{"compound": "ordered InSb0.4As0.6", "space_group": "C2", "method": "r2SCAN", "average distance from the Sb site to its 4 nearest neighbors [angstrom]": 2.820}
{"compound": "AlIn3Sb2As2", "space_group": "Pm", "method": "PBEsol", "average distance from the Sb site to its 4 nearest neighbors [angstrom]": 2.756}
{"compound": "InAl3SbAs3", "space_group": "Cm", "method": "PBEsol", "average distance from the Sb site to its 4 nearest neighbors [angstrom]": 2.669}
{"compound": "GaAl5P5Sb", "space_group": "Cm", "method": "PBE", "average distance from the Sb site to its 4 nearest neighbors [angstrom]": 2.601}
{"compound": "MnSbTe3", "space_group": "C2/m", "method": "rev-vdW-DF2", "average distance from the Sb site to its 4 nearest neighbors [angstrom]": 2.997}
{"compound": "Ga3AlSbAs3", "space_group": "Cm", "method": "PBE", "average distance from the Sb site to its 4 nearest neighbors [angstrom]": 2.640}
{"compound": "LiSbSe2", "space_group": "Cm", "method": "LDA", "average distance from the Sb site to its 4 nearest neighbors [angstrom]": 2.743}